DFT results

## Cl5 N1 Si2 (P2_1/c)
r2SCAN+rVV10 results
hole mass (at 5° from the normal to the ab plane): 7.2 m_e
hole mass (at 5° from a): 11 m_e
hole mass (along b): 32 m_e

## Ag1 Cl8 Rb4 Tl3 (R-3m)
r2SCAN+rVV10 results
band centre from the valence band top (filled shells, Ag 4d): -1.21 eV
electrons per atom (filled shells, Cl 3p): 5.6
band centre from the valence band top (filled shells, Cl 3p): -1.66 eV